According to DD-r²SCANH with spin-orbit coupling, ordered In1.5Ga0.5O3 (space group R-3) has a DD-r²SCANH E_g(min. direct) − E_g(fundamental) of 0.07 eV.
At the r²SCAN level, the (0 1 1) face of Au8GeS6 (space group Pna21) (remark: may be polar) shows a surface energy γ of 0.34 J m-2.
According to r²SCAN+U, ZnNiP4O12 (space group C2/c) has a total magnetic moment per atom of 0.00 μ_B/atom.
At the Boltzmann equation in r²SCAN+rVV10, with Ag's mass set to 63.5 level, AgInSiTe4 (space group I-4) (temperature: 300, mass of: Ag, mass: 63.5) shows a wave-like tunneling fraction of the lattice thermal conductivity at 300 K from the Boltzmann transport equation in r2SCAN with the mass of one element altered of 2.44 %, a four-phonon contribution to the total scattering rate of heat-carrying phonons at 300 K with one element's mass modified (BTE, r2SCAN) of 15.7 %, a mean free path above which phonons carry half of the heat at 300 K (Boltzmann transport equation, r²SCAN, altered mass for one element) of 57.6 nm, a κ_ph,a (300 K, r2SCAN BTE, modified mass for one atomic species) of 1.88 W/m-K, a r2SCAN lattice thermal conductivity κ_lat in the b direction at 300 K from the Boltzmann transport equation with one element's mass altered of 1.88 W/m-K and a κ_ph ∥ c (300 K, phonon BTE, DFT-r2SCAN, modified mass for one element) of 2.65 W/m-K.
According to HSE, MgVO3 (space group Cmcm) has a calculated smallest direct band-gap energy E_g,dir of 4.24 eV.
At the r²SCAN, with independent particles level, the Ba-La-Pt compound Ba2LaPt (space group P4/nmm) (gap: HSE06, wavelength: 248, period: 100, width: 30, height: 150) shows a film RI at 248 nm of 1.07 and an imaginary part of the film's refractive index at 248 nm of 1.65.
According to r²SCAN, the (131) surface of Fe2Co3Al (space group Cmmm) has a work function of 4.85 eV.
At the HSE level, Al4GeO7 (space group Pmn21) shows a BTE-calculated κ_latt in the direction of easiest heat flow at 300 K (DFT-HSE06) of 9.19 W/m-K.
At the HSE level, wolframite-type ScTaO4 (space group P2/c) shows a calculated smallest direct band-gap energy E_g,dir of 5.83 eV, a mass per unit volume of 6.91 g/cm³ and a signed distance to the hull of all other phases (positive above) of -68 meV/atom.
At the r²SCAN level, CsCuO2 (cesium copper oxide) (space group Cmcm) shows a Debye average elastic wave velocity (v_m) of 1.67 km s⁻¹, a maximum sound velocity over all directions of 6.04 km s⁻¹, a min. single-crystal sound speed (all directions) of 1.21 km s⁻¹, a longitudinal acoustic impedance of the polycrystalline aggregate of 15.0 MRayl and a Cahill's glass limit of the phonon thermal conductivity at 300 K of 0.47 W/m-K.
At the Boltzmann equation in r²SCAN level, MgSnAsP (space group I212121) (temperature: 600) shows an average lattice thermal conductivity at 600 K from the Boltzmann transport equation with r2SCAN of 6.01 W/m-K, a minimum over directions of the lattice thermal conductivity κ_l at 600 K from r2SCAN Boltzmann transport of 5.79 W/m-K, a ratio of maximum to minimum directional lattice thermal conductivity at 600 K from the Boltzmann transport equation with the r2SCAN functional of 1.07, a r2SCAN Boltzmann-equation mean phonon linewidth relative to frequency at 600 K of 1.93 % and a proportion of κ_L due to wave-like phonon tunnelling at 600 K (Boltzmann equation, r2SCAN) of 2.08 %.
According to the bands' velocities (r²SCAN, with PBEsol's spin-orbit correction), the La-Hf-Pd compound LaHfPd6 (space group P4/mmm) has a Drude plasma frequency calculated with r2SCAN of 3.62 eV.
According to r²SCAN, the La-Ni-Rh compound LaNi3Rh2 (space group Cmmm) has a B_0 of 169 GPa.
According to r²SCAN, LiCa3Sb (lithium calcium antimonide) (space group Cmcm) has a total magnetic moment per atom of 0.00 μ_B/atom.
At the r²SCAN level, the (100) surface of Ca3Al2O6 (space group I4/mmm) shows a surface energy γ of 1.12 J m-2.
According to r²SCAN, the (100) surface of Mg2Ru3O8 (space group C2/m) has a surface energy γ of 0.91 J m-2.